{"compound": "Ge2Ni3Sr", "space_group": "P6_3/mmc", "system": "r2SCAN structure", "method": "PBEsol", "G/A (ballistic) across (0001) [×10¹⁵ S/m²]": 0.161, "G/A (ballistic) across (10-10) [×10¹⁵ S/m²]": 0.723, "G/A (ballistic) across (11-20) [×10¹⁵ S/m²]": 0.702, "G/A (ballistic) across (10-11) [×10¹⁵ S/m²]": 0.703}
{"compound": "GaLaPt", "space_group": "Pnma", "system": "r2SCAN structure, axes b < a < c", "method": "r2SCAN+SOC", "G/A (ballistic) across (111) [×10¹⁵ S/m²]": 0.305}